Simulation summary

Crystal & Symmetry & Method & Result \\
\hline
Tl3InH4S4 & P1 & DFT-LDA & electron effective mass 0.26 m_e \\
RbScZnCl$_6$ & P312, trigonal & HSE & volume 29.9 Å³/atom \\